Simulation summary

1. F2 O1 Pd2 [I4₁/amd]: r2SCAN meta-GGA highest phonon frequency ω_max 703 cm-1, maximum longitudinal phonon frequency at the Gamma point 703 cm-1
2. H3 K1 Rb2 [Immm]: r2SCAN+rVV10 highest phonon frequency ω_max 789 cm-1, maximum longitudinal phonon frequency at the Gamma point 789 cm-1, average phonon wavenumber 333 cm-1, Debye temperature ΘD based on the mean phonon frequency ⟨ω⟩ 639 K, widest phononic band gap 302 cm-1, vibrational energy at 0 K 61.9 meV atom⁻¹
3. As2 S1 Se2 [C2/m]: r2SCAN+rVV10 highest phonon frequency ω_max 350 cm-1, maximum longitudinal phonon frequency at the Gamma point 350 cm-1, average phonon wavenumber 153 cm-1, Debye temperature ΘD based on the mean phonon frequency ⟨ω⟩ 294 K, widest phononic band gap 25 cm-1, vibrational energy at 0 K 28.5 meV atom⁻¹
4. Ba2 F1 N1 [R3̄m]: r2SCAN meta-GGA highest phonon frequency ω_max 436 cm-1, maximum longitudinal phonon frequency at the Gamma point 436 cm-1, average phonon wavenumber 141 cm-1, Debye temperature ΘD based on the mean phonon frequency ⟨ω⟩ 271 K, widest phononic band gap 0 cm-1, vibrational energy at 0 K 26.2 meV atom⁻¹
5. Ca4 Fe3 H22 Mg4 [P4̄3m]: r2SCAN meta-GGA highest phonon frequency ω_max 1894 cm-1, average phonon wavenumber 810 cm-1, Debye temperature ΘD based on the mean phonon frequency ⟨ω⟩ 1554 K, widest phononic band gap 225 cm-1, vibrational energy at 0 K 150.6 meV atom⁻¹, cV(298 K) 0.851 J/(g K)
6. ordered Ba₀.₂₅Ca₀.₇₅Se [P4/mmm]: r2SCAN+rVV10 highest phonon frequency ω_max 270 cm-1, maximum longitudinal phonon frequency at the Gamma point 270 cm-1, average phonon wavenumber 131 cm-1, Debye temperature ΘD based on the mean phonon frequency ⟨ω⟩ 251 K, widest phononic band gap 0 cm-1, vibrational energy at 0 K 24.4 meV atom⁻¹
7. O6 Rh1 Sr2 Zn1 [P2₁/c]: r2SCAN meta-GGA (remark: may be too low, without LO-TO splitting) highest phonon frequency ω_max 713 cm-1
8. matlockite-type BaBrF: r2SCAN+rVV10 highest phonon frequency ω_max 328 cm-1, maximum longitudinal phonon frequency at the Gamma point 328 cm-1, average phonon wavenumber 140 cm-1, Debye temperature ΘD based on the mean phonon frequency ⟨ω⟩ 269 K, widest phononic band gap 46 cm-1, vibrational energy at 0 K 26.1 meV atom⁻¹